First-principles data

| formula | space group | functional | density of states within about 0.4 eV of the Fermi level [states/eV per atom] |
|---|---|---|---|
| MoW2Ru9 | P-3m1 | mBEEF | 0.841 |